Computed values

* monoclinic HfO2 (P21/c), Y on Hf's site next to Zr on Hf's site, charge +1, spin 1, about C1 symmetry, nucleus: O with 2 Hf at 2.10 to 2.12 Å, 1 Y at 2.25 Å and 1 O at 2.27 Å, 2.65 Å from the atom with the most spin: HSE06 hybrid DFT p-orbital spin population in the atom's PAW sphere 0.413 electrons